Calculated properties

- Rb6SbO5Cl (F-43m, No. 216): r2SCAN+rVV10 atomic volume 27.8 Å^3/atom
- FePtCu (Imm2): r2SCAN atomic volume 13.2 Å^3/atom
- VTe4I (P-1, No. 2): r2SCAN+rVV10 atomic volume 31.4 Å^3/atom
- La2IrZn5 (Cmcm, No. 63): r2SCAN atomic volume 20.0 Å^3/atom